Calculated properties

r2SCAN gives ZrF2 in P-1 a formation energy of -3.26 eV per atom.

r2SCAN gives SnIF in Pmn2_1 a formation energy of -1.44 eV per atom.

r2SCAN gives Hf2Fe3Co in P6_3/mmc a formation energy of -0.26 eV per atom.

r2SCAN predicts that CaMgSn2O6 in R3 has a formation energy of -2.38 eV per atom.

r2SCAN predicts that K3PtIn in P-3m1 has a formation energy of -0.21 eV per atom.

r2SCAN predicts that Re3Mn in P6_3/mmc has a formation energy of 0.03 eV per atom.

r2SCAN gives MnAlAsSe in R3m a formation energy of -0.76 eV per atom.

r²SCAN+rVV10 gives La4Se4I in I4/m a formation energy of -2.13 eV per atom.